Computed values

Crystal  Space group  System  Theory  Remark  Result
ferroelectric orthorhombic hafnia  -  point defect Al_Hf, charge +1, spin 1, about C1 symmetry, nucleus: Hf with 7 O at 2.08 to 2.22 Å, 2.16 Å from the atom with the most spin  hybrid DFT (HSE06)  a lower, rearranged state exists; the electron may be partly the host's own; the isotropic part lacks core polarization  A_iso(¹⁷⁷Hf) -9.98 MHz; b(¹⁷⁷Hf) in A∥ = a + 2b -0.42 MHz
wurtzite GaN  P63mc  P on Ga's site, charge +2, C3v symmetry, local vibrational mode: the 3rd highest of 5, mainly a stretch of N-P  DFT (r2SCAN)  may lie within the host's longitudinal optical band  mode kinetic energy fraction on N at 1.70 Å from the defect's P 0.53; proportion of the vibrational mode's kinetic energy localised on the phosphorus of the defect 0.24; angle of the mode eigenvector to the crystallographic c axis at the defect's phosphorus atom 1 °
B1 magnesium oxide  -  point defect N_O, charge +2, spin 1/2, about C2v symmetry, nucleus: Mg with 6 O at 2.04 to 2.29 Å, 3.06 Å from the atom with the most spin, mean of 2 alike  PBEsol on HSE06 geometries  this charge is never the stable one  ²⁵Mg NQCC 5.67 MHz; net unpaired spin inside the atomic Voronoi polyhedron 0.007 electrons
gas-phase dissociative ionization e⁻ + B(CH2SiMe3)Cl2 → BCl2⁺ + CH2SiMe3 + 2 e⁻  -  -  PBE0-D3(BJ)//ωB97X-D3(BJ)  not checked against measurements  thermodynamic threshold (T = 0 K) 11.98 eV
Hf(NEt2)4 adsorbed on hydroxylated anatase TiO2(001), with 4.7 terminal OH per nm²  -  coverage 0.39 per nm², intact  HSE06-D3//r²SCAN+rVV10  not checked against measurements; the gap nearly closes, so it's sensitive to the cell and method; the real surface's reconstruction is left out; at best metastable, as a reacted form is lower in r2SCAN+rVV10  adsorption energy E_ads (negative = exothermic) -1.22 eV
clean W(110)  -  reaction Mo(CO)6 → Mo(CO)5* + CO* at a full inhibitor layer of butyl(dimethylamino)dimethylsilane (bound by SiMe2(nBu)(NMe2) → SiC8H20N* + ½ H2; 2.0 per nm²), less one molecule per cell,, 1.48 nm² cell  rev-vdW-DF2//r²SCAN+rVV10  not checked against measurements; from a constrained structure, not a true saddle  ΔE‡ relative to the separated reactants -4.81 eV; increase in TS energy caused by the inhibitor, relative to the uninhibited surface, each at its best site 0.04 eV
Mo substituted for Si at the (011) twin boundary in TiSi₂ (C54 structure)  -  0.88 solute atoms per nm², with a the shortest axis and c the longest  r²SCAN + Landauer transport  this method missed its lab check on pure metals' clean boundaries; may not be converged  ΔγGB (specific resistance change from the clean GB) 0.263 fΩ m²; resistance-area product 1.09 fΩ m²; average electron reflection coefficient 40.0 %; area-normalised Landauer conductance, G/A 0.3672 ×10¹⁵ S/m²
surface step CH₃CH(CH)NC(CH₃)NCH(CH)CH₃* + O* → CH₃CH(C)NC(CH₃)NCH(CH)CH₃* + OH* on the (0001) face of cobalt  -  -  optB88-vdW//rev-vdW-DF2  not checked against measurements  ΔEr (each adsorbed species calculated separately) 0.20 eV